orthorhombic hafnium disilicide [No. 63], C49 structure, axes c < a < b, in tension along [010], other stresses relaxed by r2SCAN => lateral strain normal to both the tensile axis and [100] at 1% elongation -0.2 %, lateral strain normal to both the tensile axis and [100] at 2.5% elongation -0.4 %, lateral strain normal to both the tensile axis and [100] at 5% elongation -0.8 %, lateral strain normal to both the tensile axis and [100] at 7.5% elongation -1.2 %, lateral strain normal to both the tensile axis and [100] at 10% elongation -1.7 %, lateral strain normal to both the tensile axis and [100] at 12.5% elongation -2.3 %
cubic titanium(III) nitride [No. 225], under a constant hydrostatic pressure of 8 GPa, in tension along [111], other stresses relaxed, stress and strain counted from the hydrostatic state by r2SCAN (remark: past the first instability in r2SCAN) => lateral strain in the [1-10] direction at 17.5% elongation -3.3 %
wolfram [No. 229], ordered Mg-for-W substitution (1 per 16 W sites), neutral W15Mg cell of symmetry Pm-3m, in tension along [100], other stresses relaxed by r2SCAN => lateral strain normal to both the tensile axis and [010] at 15% elongation -4.5 %, lateral strain normal to both the tensile axis and [010] at 17.5% elongation -5.4 %, lateral strain normal to both the tensile axis and [010] at 20% elongation -6.4 %
copper [No. 225], ordered P-for-Cu substitution (1 per 16 Cu sites), neutral Cu15P cell of symmetry Im-3m, in tension along [110], other stresses relaxed by r2SCAN => lateral strain normal to both the tensile axis and [001] at 1% elongation 0.2 %, lateral strain normal to both the tensile axis and [001] at 2.5% elongation 0.4 %, lateral strain normal to both the tensile axis and [001] at 5% elongation 1.0 %, lateral strain normal to both the tensile axis and [001] at 6.2% elongation 1.3 %, lateral strain normal to both the tensile axis and [001] at 7.5% elongation 1.8 %, lateral strain normal to both the tensile axis and [001] at 8.8% elongation 2.3 %
cubic equiatomic cobalt-iron [No. 221], in tension along [111], other stresses relaxed by PBEsol => lateral strain normal to both the tensile axis and [1-10] at 15% elongation -3.2 %, lateral strain normal to both the tensile axis and [1-10] at 17.5% elongation -3.7 %
cubic aluminium arsenide [No. 216], under a constant hydrostatic tension of 2 GPa, in tension along [100], other stresses relaxed, stress and strain counted from the hydrostatic state by r2SCAN => lateral strain in the [010] direction at 30% elongation -4.0 %, lateral strain in the [010] direction at 32.5% elongation -4.0 %, lateral strain in the [010] direction at 35% elongation -4.4 %, lateral strain in the [010] direction at 37.5% elongation -4.7 %, lateral strain in the [010] direction at 40% elongation -5.6 %
hexagonal carborundum [No. 186], wurtzite structure, in tension along [2-1-10], other stresses relaxed by r2SCAN => lateral strain in the [0001] direction at 15% elongation -1.1 %, lateral strain in the [0001] direction at 17.5% elongation -1.2 %, lateral strain in the [0001] direction at 20% elongation -1.4 %, lateral strain in the [0001] direction at 22.5% elongation -1.6 %, lateral strain in the [0001] direction at 25% elongation -1.8 %, lateral strain in the [0001] direction at 27.5% elongation -2.1 %
cubic elemental ruthenium [No. 225], under a constant hydrostatic pressure of 8 GPa, in tension along [100], other stresses relaxed, stress and strain counted from the hydrostatic state by r2SCAN (remark: past the first instability in r2SCAN) => lateral strain in the [010] direction at 25% elongation -5.6 %, lateral strain in the [010] direction at 27.5% elongation -6.0 %, lateral strain in the [010] direction at 30% elongation -6.5 %, lateral strain in the [010] direction at 32.5% elongation -6.9 %
CoAl [Pm-3m], under a constant hydrostatic pressure of 8 GPa, in tension along [111], other stresses relaxed, stress and strain counted from the hydrostatic state by r2SCAN (remark: run without spin, though a magnetic state lies lower at the highest stress) => lateral strain normal to both the tensile axis and [1-10] at 30% elongation -5.7 %, lateral strain normal to both the tensile axis and [1-10] at 32.5% elongation -6.2 %